DFT results

| crystal | space group | case | method | remark | result |
|---|---|---|---|---|---|
| amorphous SiO2 surface carrying 4.1 × 10¹⁴ OH/cm² | - | band of the Si-O stretch of OH bonded to Si (mixed with the motion of the slab's own bonds; bend of OH bonded to Si; 6 modes per cell) at the reacting site before the step O-H* + O-MoCl4* → (O)2MoCl3* + HCl (earlier: MoCl5 binds at O-H and loses Cl as HCl), A_cell = 1.5 nm² | r2SCAN+rVV10 | not checked against measurements; one small patch, and a learned potential made the glass | infrared band strength per cell for out-of-plane polarisation 520 km/mol |
| Al (aluminium) | Fm-3m, #225 | under (001)[100] shear, all other stress components relaxed | r2SCAN | - | shear component of the Cauchy stress at an imposed shear strain of 1.4% 0.67 GPa; shear component of the Cauchy stress at an imposed shear strain of 3.5% 1.64 GPa; shear component of the Cauchy stress at an imposed shear strain of 7% 3.27 GPa; shear component of the Cauchy stress at an imposed shear strain of 10.5% 4.63 GPa; shear component of the Cauchy stress at an imposed shear strain of 14% 5.60 GPa |
| COH adsorbate on Pt(111) | - | - | RPBE//rev-vdW-DF2 | the same calculation in rev-vdW-DF2 missed its lab check | formation energy E_f with respect to gaseous CH4, H2O and H2 1.48 eV |
| (In, Nb) co-doped monoclinic Hf0.5Zr0.5O2 (P21/c) with 12.5% In and 12.5% Nb on the cation sites | - | relaxed lattice parameters and positions (zero stress), one Hf12Zr12In4Nb4O64 SQS, no configurational averaging | HSE06 | not checked against measurements | mean high-frequency relative permittivity 4.51 |
| amorphous oxide of In and Zn in the atomic ratio 1:1 | - | O atom (neighbours Zn at 2.03 Å (which has 4 O), In at 2.17 Å (5 O), In at 2.31 Å (4 O), In at 2.49 Å (5 O); 3.02 Å from the defect) at an O vacancy (charge +1; the missing O was bonded to 2 In and 1 Zn; nearest metals In at 2.0 Å, Zn at 2.1 Å, In at 2.3 Å, In at 3.1 Å and Zn at 3.8 Å) | r2SCAN | a learned potential made the glass; it may ionize in a larger cell; this form is never the stable one in HSE06 | Ns↑ − Ns↓ in the atom's PAW sphere 0.007 electrons; p-orbital spin population in the atom's PAW sphere 0.056 electrons |
| tetragonal P4mm BaTiO3(001) ferroelectric capacitor with Al(001) electrodes under short-circuit boundary conditions | - | 17 cation planes thick, ending in BaO, fcc Al strained to fit the film, abrupt single-domain model | HSE06 band edges on the r2SCAN+rVV10 line-up | this method missed its lab check; an electrode reconstructed; sensitive to spin; carriers spilled into the film in r2SCAN+rVV10, so barriers and fields reflect a pinned band edge, not the interface; rough, as the potential in the film isn't linear | Φn (P pointing away from the interface) 0.01 eV; Φn (P pointing toward the interface) -0.01 eV; hole injection barrier at the electrode from which the polarization points away 3.27 eV; EF − EV at the interface that the polarisation points towards 3.29 eV |
| gas-phase reaction WCl6 → WCl5 + Cl | - | - | PBE0-D3(BJ) | - | W-Cl bond length to the leaving ligand in the reactant 2.283 Å; summed Wiberg-Mayer bond order to the departing ligand 0.94; relaxed force constant of the cleaved bond, before cleavage 225 N/m; net Bader charge on the leaving group in the reactant -0.44 e; unrelaxed electronic dissociation energy 323 kJ mol⁻¹ |
| unsupported 8-cation-layer (101) slab cleaved from ferroelectric o-ZrO2 (Pca21) | - | c as the polar axis, O exchanged for F on the negative surface and F⁻ adsorbed on the positive surface, 3 of each per 1×2 cell of area 74 Å² | PBEsol on r2SCAN+rVV10 geometries | not checked against measurements | bulk energy of the parent phase with respect to monoclinic P21/c bulk 52.3 meV per cation; vacuum level difference between the polar faces (positive minus negative) 1.08 eV |
| Cl-terminated Si(001)-2×1 (except at the reaction site) | - | reaction Si3H8(g) → Si2H5* + SiH3* (dissociative adsorption) at the two atoms of one dimer (bare Si and bare Si), lateral cell size 2.36 nm² | transition-state theory on r2SCAN+rVV10 | this method missed its lab check on barriers | log10 of the reaction rate per free site (s⁻¹) from the gas phase at 1 Torr and 400 °C 1.7; log10 of the reaction rate per free site (s⁻¹) from the gas phase at 1 Torr and 600 °C 1.3; log10 of the reaction rate per free site (s⁻¹) from the gas phase at 1 Torr and 800 °C 1.1; log10 of the reaction rate per free site (s⁻¹) from the gas phase at 1 Torr and 1000 °C 0.9; log10 of the rate constant (s⁻¹) for reaction from the adsorbed state at 400 °C 8.6; log10 of the rate constant (s⁻¹) for reaction from the adsorbed state at 600 °C 9.3 |
| gas-phase dissociation TeH(NMe2) → Te(NMe2) + H | - | - | B2GP-PLYP-D3(BJ)//ωB97X-D3(BJ) | not checked against measurements | BDE(0 K) 2.41 eV |
| o-hafnium dioxide | Pca21, #29 | Er(Hf) defect | DD-RSH-CAM | a further charge may be stable; this method missed its lab check | highest stable charge q 1 e; lowest stable defect charge state -1 e |
| wurtzite GaN(0001) thin-film capacitor with its top and bottom Ta(110) electrodes shorted together | - | 8 cation planes thick, bcc Ta strained to fit the film, single domain | RPBE on r2SCAN+rVV10 geometries | the same calculation in HSE06 missed its lab check; an interface reacted; carriers spilled into the film in r2SCAN+rVV10, so barriers and fields reflect a pinned band edge, not the interface; in GaN, electron barriers came out too high and hole barriers too low | Φn (P pointing away from the interface) -0.52 eV; Φn (P pointing toward the interface) 0.81 eV; hole injection barrier at the electrode from which the polarization points away 2.50 eV; EF − EV at the interface that the polarisation points towards 1.17 eV |
| amorphous In-Ga-Zn-O (In:Ga:Zn = 1:3:2) | - | O atom (neighbours Ga at 1.82 Å (which has 3 O), Ga at 1.87 Å (4 O), Ga at 1.98 Å (4 O); 2.84 Å from the defect) at an O vacancy holding one H (charge +1; as H on metal; the missing O was bonded to 2 Ga and 1 Zn; nearest metals Ga at 2.0 Å, Ga at 2.0 Å, Zn at 2.9 Å, Ga at 3.2 Å and Ga at 3.3 Å) | HSE06 on r2SCAN geometries | such values missed their lab check; a learned potential made the glass | ¹⁷O quadrupolar coupling constant C_Q 5.36 MHz; quadrupolar asymmetry 0.37 |
| the reactant complex of the gas-phase insertion NbCl5 + SiCl2 → Nb(SiCl3)Cl4 | - | singlet | ωB97X-D3(BJ) | - | niobium–chlorine distance for the bond that the reaction cleaves 2.54 Å; Mayer bond index of the Nb-Cl bond that the reaction cleaves 0.61; Nb–Si distance (bond formed in the reaction) 3.53 Å; Nb-Si Mayer bond order (bond formed by the reaction) 0.03; Si–Cl distance (bond formed in the reaction) 2.33 Å; Si-Cl Mayer bond order (bond formed by the reaction) 0.65 |
| Rh (metallic rhodium) | Fm-3m, #225 | P(i) migration, in 1 bar PH3 + 1 bar H2, dilute limit assumed, compound phases excluded | r2SCAN+rVV10 + harmonic transition-state theory on rescaled r2SCAN geometries and vibrations | not checked against measurements; the small cell strains the saddle, raising its energy | log₁₀ of the permeability Φ (atoms m⁻¹ s⁻¹) at 100 °C -14.8; log₁₀ of the permeability Φ (atoms m⁻¹ s⁻¹) at 400 °C 2.1; log₁₀ of the permeability Φ (atoms m⁻¹ s⁻¹) at 800 °C 10.0 |
| V_O centre in the near-interface region of Al2O3 on cation-terminated In0.5Ga0.5As(001) | - | 3.3 Å into the amorphous Al2O3 from interface 2, the lower cation-terminated (001) face of In0.5Ga0.5As against Al2O3, at a site bonded to 3 Al | HSE06 | one site in one model; a nearby site is lower; a lower state of another sort isn't counted; a lower structure may be missing; this method missed its lab check | U_eff = E(q+1) + E(q−1) − 2E(q) at q = +1 -1.49 eV |